First-principles data

We ran r2SCAN+rVV10 on nadorite (PbSbO2Cl) and found that its net magnetization is 0.00 μB per atom. We ran Boltzmann equation in r2SCAN+rVV10, with I's mass set to 35.5 on neodymium yttrium iodide (NdYI3) [C2/m] (temperature: 300, mass of: I, mass: 35.5) and found that its share of κ_lat due to interband phonon tunnelling at 300 K (r2SCAN, Boltzmann equation, mass substitution on one element) is 2.96 %, its four-phonon contribution to the total scattering rate of heat-carrying phonons at 300 K with one element's mass modified (BTE, r2SCAN) is 5.6 %, its Λ_50 at 300 K (phonon BTE, r2SCAN, mass of one element changed) is 34.0 nm, its κ_L along a at 300 K (BTE, r2SCAN, one element's mass modified) is 1.03 W m⁻¹ K⁻¹, its r2SCAN lattice thermal conductivity κ_lat in the b direction at 300 K from the Boltzmann transport equation with one element's mass altered is 5.33 W m⁻¹ K⁻¹ and its phonon thermal conductivity in the c direction at 300 K from the BTE with r2SCAN force constants and one element assigned a different mass is 1.47 W m⁻¹ K⁻¹. We ran r2SCAN meta-GGA on intermetallic Sr3Ga8(017) surface [Immm] and found that its work function is 3.59 eV. When Zr4BN [Cmmm] (spin-orbit: if heavy) is calculated with r2SCAN meta-GGA, the minimum over directions of the phonon-limited resistivity ρ at 300 K (r2SCAN, with SOC correction if any) is 29.27 μΩ cm, the r2SCAN electrical resistivity anisotropy ratio (max/min, including any SOC correction) is 1.99, the phonon contribution to the electrical resistivity at 77 K (Ziman formula) is 5.60 μΩ cm, the phonon-limited TCR at 300 K (r2SCAN, including any SOC correction) is 0.391 % per K, the r2SCAN Drude scattering time τ of electrons at 300 K, including any SOC correction is 9.1 fs and the plasma frequency (r2SCAN, with any SOC correction) is 3.61 eV. We ran G0W0@r2SCAN (with r2SCAN's spin-orbit coupling added) on RbCO2N4 [C2/c] and found that its minimum vertical band gap from one-shot GW with spin-orbit coupling is 4.21 eV and its theoretical direct QP gap minus fundamental QP gap (G_0W_0, SOC included) is 0.02 eV. We ran Boltzmann equation in r2SCAN+U on silver cobalt fluoride (AgCoF5) [C2/c] (remark: without scattering by spins) and found that its lattice thermal conductivity anisotropy κ_max/κ_min at 300 K (r2SCAN+U) is 1.97, its lattice thermal conductivity κ_l along the lowest-conductivity direction, calculated with r²SCAN+U at 300 K is 1.32 W m⁻¹ K⁻¹ and its average lattice thermal conductivity at 300 K from the Boltzmann transport equation with r2SCAN+U is 2.04 W m⁻¹ K⁻¹. We ran r2SCAN meta-GGA on chalcopyrite BeSnAs2 [I-42d] and found that its high-frequency dielectric constant ε_∞ (r2SCAN) is 11.46. We ran r2SCAN meta-GGA on alpha-MnTe [P63/mmc] and found that its net magnetization is 0.00 μB per atom. When BaSi2-type BaGe2 is calculated with r2SCAN meta-GGA, the shear modulus of elasticity is 19 GPa and the elastic modulus (E) is 48 GPa. We ran r2SCAN with the gap of HSE06, with independent particles on barium manganese sulfide (BaMnS2) [Pnma] and found that its Im(ñ) of the film at 193 nm is 1.03 and its thin-film refractive index (n) at λ = 193 nm is 2.36. We ran r2SCAN meta-GGA on Ti2SiN [P63/mmc] and found that its r2SCAN λ⟨ω²⟩ with spin-orbit correction where applied is 446 meV², its Allen-Dynes logarithmic average frequency ω_ln (r2SCAN, any SOC correction included) is 30.6 meV and its pair-breaking current density in the absence of defects is 0.00 MA/cm². We ran Boltzmann equation in r2SCAN on AgCoF6 [P-1] (temperature: 300) and found that its r2SCAN average phonon linewidth-to-frequency ratio at 300 K is 3.0 % and its off-diagonal share of the lattice thermal conductivity at 300 K from r2SCAN Boltzmann transport is 6.32 %. We ran r2SCAN+rVV10 on the (100) surface of sodium silver phosphide (Na2AgP) [Cmcm] and found that its surface energy γ is 0.52 J/m2. When Sc3Ge4 [Cmcm] is calculated with DFT (PBEsol), the average volume per atom is 18.5 A^3/atom. We ran r2SCAN with the gap of HSE06, with independent particles on barium lanthanum gallium oxide (BaLaGaO4) [P212121] and found that its Im(ñ) of the film at 193 nm is 0.27 and its thin-film refractive index (n) at λ = 193 nm is 2.78. We ran HSE06 hybrid DFT on lithium copper oxide (LiCuO) [I4/mmm] (temperature: 300) and found that its maximum directional lattice thermal conductivity κ_lat at T = 300 K (BTE with HSE06 force constants) is 7.65 W m⁻¹ K⁻¹, its mean lattice contribution to the thermal conductivity at 300 K with all elements monoisotopic (Boltzmann equation, HSE06) is 7.19 W m⁻¹ K⁻¹, its 4ph share of the total scattering rate of heat-carrying phonons at 300 K (HSE06 phonon BTE) is 10.7 %, its mean free path above which phonons carry half of the heat at 300 K (Boltzmann transport, HSE06) is 46.3 nm, its BTE-calculated a-axis lattice thermal conductivity κ_L at T = 300 K at the HSE06 level is 7.65 W m⁻¹ K⁻¹ and its phononic thermal conductivity κ_ph parallel to the crystallographic b axis at 300 K from the BTE at the HSE06 level is 7.65 W m⁻¹ K⁻¹. We ran HSE06, with r2SCAN's spin-orbit correction on magnesium zinc selenide (MgZn2Se3) [Cc] and found that its theoretical band gap energy E_g of the photodiode material is 2.62 eV. We ran r2SCAN+rVV10 on RbHS3 [P21] and found that its E_f is -0.54 eV atom⁻¹. We ran r2SCAN meta-GGA on zirconium aluminum sulfide (Zr4Al2S) [I-42d] and found that its E_f is -0.71 eV atom⁻¹. We ran G0W0 with the Wannier-Mott model (from r2SCAN) on CdAl4Sb4S [Cm] (remark: with the binding by the Wannier-Mott model) and found that its theoretical E_g^opt (G0W0+BSE) is 2.05 eV and its lowest zero-momentum exciton energy E_X (G0W0/BSE) is 2.05 eV. We ran r2SCAN+rVV10 on iridium sulfide (Ir3S8) [R-3] and found that its shear modulus of elasticity is 91 GPa and its elastic modulus (E) is 222 GPa. When ordered Bi2Te2.5Se0.5 [R-3m] is calculated with r2SCAN+rVV10, the shear modulus of elasticity is 19 GPa and the elastic modulus (E) is 46 GPa. When Li2TiSiO5 [Pnma] is calculated with HSE06 hybrid DFT, the theoretical band gap is 5.23 eV. When strontium gallium oxide (Sr3Ga4O9) [P-1] is calculated with r2SCAN+rVV10, the net magnetization is 0.00 μB per atom. When intermetallic Mg3Zr5 [Amm2] is calculated with r2SCAN meta-GGA, the average volume per atom is 22.8 A^3/atom. When titanium germanide (Ti2Ge3) [Cmce] is calculated with r2SCAN meta-GGA, the incompressibility is 117 GPa. We ran r2SCAN+rVV10 on ordered BeGe0.5Si0.5N2 [Pc] and found that its average volume per atom is 8.7 A^3/atom. We ran HSE06 hybrid DFT on Cu2AlBSe4 [I-4] and found that its theoretical band gap is 2.64 eV. When ZrSnO4 [P2/c] is calculated with PBE0, the average volume per atom is 12.1 A^3/atom. We ran r2SCAN meta-GGA on intermetallic La2Al7 [P-3m1] and found that its average volume per atom is 21.2 A^3/atom. When Mg2Te3O8 [C2/c] is calculated with HSE06 hybrid DFT, the net magnetization is 0.00 μB per atom. We ran r2SCAN+rVV10 on Sb2TeSe2 [C2/m] and found that its theoretical band gap is 0.45 eV.